Computed values

Formula & Symmetry & System & Theory & Remark & Result \\
\hline
2H-molybdenum diselenide & P6_3/mmc, No. 194 & O substitutional on Se & HSE06 hybrid DFT & - & only stable charge state q 0.00 e \\
one Hf atom on free-standing pristine monolayer 1T-PtS2 & - & where it lands & r2SCAN+rVV10 & - & Bader effective charge of Hf, positive for electron loss 2.04 e; Hirshfeld magnetic moment of Hf 0.00 μB; total magnetization 0 μB; minimum Hf–S distance 2.40 Å; minimum Hf–Pt distance 2.56 Å \\
Al self-interstitial atom diffusing along the Σ5 (310) symmetric [001] tilt grain boundary in NiAl with the CsCl structure & - & - & DFT (PBEsol) & not checked against measurements; a path might leave an antisite behind; may depend on the cell's width; the defect's lowest form includes an antisite, and might come apart & migration barrier along the easiest direction, referenced to bulk 0.81 eV; migration barrier in the easiest direction minus the bulk's, plus the segregation energy -3.60 eV \\
niobium disilicide & P6_222, No. 180 & migration of a lattice Si atom into a neighboring V_Si site, hop length 2.56 Å, hop vector (0.32, 0.16, 0.33) in units of the lattice vectors a, b, c & PBEsol + a wind-force scattering model & the same calculation in r2SCAN missed its lab check; its sign is often wrong in transition metals & electromigration wind-force coefficient K, Z*_wind × ρ, with j parallel to the jump vector (negative = force in the direction of electron flow) -82 μΩ-cm \\
non-crystalline In–Ga–Zn oxide with [In]:[Ga]:[Zn] = 4:2:3 & - & Zn atom (bonded to 4 O at 1.89 to 2.02 Å), defect-free, melt-quenched sample 6 & r2SCAN meta-GGA & such values missed their lab check; a learned potential made the glass & ⁶⁷Zn NMR quadrupolar coupling parameter C_Q -12.9 MHz; electric-field-gradient (EFG) asymmetry η 0.74 \\
4H-SiC & P63mc & Pt on Si's site, 4H polytype, hexagonal (h) Si site, charge +2, no free-carrier scattering, averaged over directions & HSE06 (partly with r2SCAN force constants) + T-matrix and Boltzmann transport & the same calculation in r2SCAN missed its lab check on dopants that give free carriers; the defect's scattering is probably a little low; from a small supercell, whose images affect the defect strongly & n_defect for a 10% reduction in κL at 300 K 1.2e+18 per cm³; n_defect for a 50% reduction in κL at 300 K 3e+19 per cm³ \\
gaseous PF4 & - & name: phosphorus tetrafluoride & CCSD(T)//ωB97X-D3(BJ) & not checked against measurements & vertical ionisation energy (VIE) 10.65 eV; adiabatic ionization energy 7.41 eV; EA_v 1.64 eV; adiabatic electron affinity (EA_a) 3.04 eV; VDE of the anion 4.41 eV \\
tetragonal (P42/nmc) Hf0.5Zr0.5O2 with Cd on 9.38% of the cation sites and compensating vacancies on 4.69% of the O sites & - & stress-free, one quasi-random Zr15Hf14Cd3O61 cell & r2SCAN meta-GGA & the same calculation in r2SCAN+rVV10 missed its lab check; the tetragonal cell is distorted, and is tetragonal only on average; the cell is held, and may deform if free & orientationally averaged static dielectric constant, clamped cell 35.9; smallest principal static relative permittivity, strain-clamped 25.3; middle eigenvalue of the static dielectric tensor at fixed strain 33.2; highest principal static k value at fixed strain 49.1 \\